{"compound": "trigonal Ti2C", "space_group": "R-3m", "method": "DFT (LDA)", "electronic density of states near the Fermi level (within about 0.2 eV) [states/eV per atom]": 0.637, "average electron speed at the Fermi level [10⁵ m/s]": 2.852}